Computed values

When RhSc₂Lu₄O₁₂ [No. 1] is calculated with HSE06 (remark: doubtful), the average electron effective mass is 1.50 m₀.

When Mg2CdZnTe4 [Cm] (-0.5% uniaxial strain along [001]) is calculated with GLLB-SC, the average electron effective mass is 0.17 m₀.

We ran r²SCAN on Bi₃Mg₄K [No. 166] and found that its average electron effective mass is 0.08 m₀.

We ran HSE06 on Sn₂CaTe₃ [No. 164] ((0001) in-plane biaxial strain of +1%) and found that its average electron effective mass is 0.18 m₀.

When SrBaSbCl [No. 160] is calculated with GGA-PBEsol, the average electron effective mass is 0.40 m₀.

When Zn₅MgO₆ [No. 21] ((010) in-plane biaxial strain of +0.8%) is calculated with GGA-PBEsol, the average electron effective mass is 0.17 m₀.

When NaCaSb [F-43m] is calculated with PBEsol+D3, the average electron effective mass is 0.20 m₀.

When Hf₂TiS₅Se [No. 8] is calculated with HSE06+D3 (remark: doubtful), the average electron effective mass is 0.61 m₀.

When Be₂Mg₃Se₄Te [No. 160] is calculated with GGA-PBEsol, the average electron effective mass is 0.19 m₀.

We ran rVV10 on C7H6ClNO2 [P-1] (at 6 GPa) (remark: doubtful) and found that its average electron effective mass is 4.34 m₀.

We ran GGA-PBEsol on NbScBa₂O₆ [No. 38] and found that its average electron effective mass is 1.06 m₀.

When Al6Te2Se3S [P3m1] (+2% biaxial strain in the (0001) plane) is calculated with rev-vdW-DF2, the average electron effective mass is 0.40 m₀.

When SrO (strontium monoxide) [No. 221] is calculated with HSE06, the average electron effective mass is 0.50 m₀. Experiment gives SrO (Fm-3m) an electron mass of 0.77 m_e (polaron, Hall mobility).

We ran r²SCAN on Cd₄SSe₃ [No. 38] and found that its average electron effective mass is 0.10 m₀.

We ran r2SCAN+D3(BJ) on CF5NS2 [P-1] and found that its average electron effective mass is 3.42 m₀.

We ran rev-vdW-DF2 on H₅NCl₂ [No. 44] (sheared by +1.8% between the [010] and [001] axes) and found that its average electron effective mass is 0.46 m₀.